First-principles data

Formula; Case; Method; Remark; ¹⁷O quadrupole coupling C_Q (eQV_zz/h) [MHz]; EFG tensor asymmetry
amorphous InGaZnO4; "O atom (bonded to 1 In, 1 Ga and 2 Zn; 2.77 Å from the defect) at an O vacancy holding one H (charge +1; as H on metal; the missing O was bonded to 1 In, 1 Ga and 2 Zn; nearest metals Ga at 1.9 Å, Zn at 2.3 Å, Zn at 2.4 Å, In at 2.5 Å and Zn at 3.2 Å)"; r2SCAN; "such values missed their lab check; a learned potential made the glass"; 1.62; 0.67